DFT results

| Compound | Symmetry | System | Theory | Remark | Maximum host-atom displacement Δr_max [Å] |
|---|---|---|---|---|---|
| Mg3Y3IrCuZn | P3 | neutral C interstitial, 27-atom cell | r²SCAN | - | 0.271 |
| Ti6CSb2 | P-62m | neutral N_i defect, 27-atom cell | r²SCAN | - | 0.456 |
| LiReO3 | R3c | neutral Re_Li defect, 40-atom cell | r²SCAN | - | 0.287 |
| Mg4La2IrCu | Amm2 | neutral O_i defect, 24-atom cell | r²SCAN | - | 0.234 |
| Zr4AlAs | P4/mcc | neutral N_i defect, 24-atom cell | r²SCAN | - | 0.080 |
| TaPd6Zn | P4/mmm | neutral C_i defect, 32-atom cell | r²SCAN | - | 0.143 |
| AsP3 | R3 | neutral H_i defect, 36-atom cell | r²SCAN | - | 0.459 |
| Cd2Sn3ZnO6 | Cm | neutral Cu interstitial, 24-atom cell | r²SCAN+D3(BJ) | - | 0.618 |
| Mg2Pb5Se7 | P-1 | neutral Mg interstitial, 28-atom cell | r²SCAN | - | 1.170 |
| La3CoGa3Ge2 | P31m | neutral Ga_i defect, 27-atom cell | r²SCAN | - | 1.315 |
| Ba2La4Sb3O2 | I4/mmm | neutral O_i defect, 33-atom cell | r²SCAN | - | 0.392 |
| Ni4CuIn | F-43m | neutral H_i defect, 24-atom cell | r²SCAN | not the ground state; doubtful | 0.219 |